{"compound": "Cs2PbGe", "space_group": "C2", "method": "r2SCAN+rVV10", "net magnetic moment μ [μB per atom]": 0.00}
{"compound": "Ca3Bi2Te6", "space_group": "R-3m", "method": "strained cells' levels (r2SCAN, without spin-orbit coupling)", "deformation potential E_def of the valence band [eV]": 3.9}